First-principles data

According to scattering in proportion to the density of states in r2SCAN with spin-orbit coupling, Hg2MgTe3 [Cc] (temperature: 300, doping: 20) has a S (p = 10²⁰ cm⁻³, T = 300 K, τ⁻¹ ∝ DOS) of 71 μV/K.

At the r2SCAN+rVV10 level, fergusonite NbO4Pr shows a density of 6.10 g/cm³ and an E_compound − E_competing phases of -98 meV/atom.

At the r²SCAN level, Al3OY6 (131) [Cmc2_1] shows a surface energy of 1.13 J/m².

According to r2SCAN+rVV10, Hf5Te4 [I4/m] has an enthalpy of formation of -0.75 eV per atom.

According to r2SCANh, Ag23AuO32P8 [I-4] has a mean atomic volume of 13.6 A^3/atom.

According to r²SCAN, BaZn2O3 [Immm] has a density of 6.57 g/cm³, an E_compound − E_competing phases of 23 meV/atom and an atomization energy per atom of 4.26 eV per atom.

According to r²SCAN, FOTi (110) [P4/mmm] has a non-dissociative NH3 adsorption energy with the r2SCAN functional of -1.01 eV.

At the r2SCAN+rVV10 level, Ba3RuO6 [P21/c] shows a maximum local moment m_max of 1.04 μB, a volume magnetization μ0M of 0.00 T and an energy of the lowest non-ferromagnetic order relative to the ferromagnetic state of -1 meV per magnetic atom.

According to r2SCAN+U, alpha-O5Ti3 has a modulus of rigidity (G) of 73 GPa and a Young modulus of 195 GPa.

According to r2SCAN+D4, HfTaSe [P4/nmm] has an enthalpy of formation of -0.47 eV per atom.

At the r2SCAN+rVV10 level, BiSc4Te3 [P63/mmc] shows a total magnetic moment per atom of 0.00 μB per atom.

According to DD-RSH-CAM with spin-orbit coupling, Al4GeO8 [C2/m] has a calculated band-gap energy of 8.19 eV.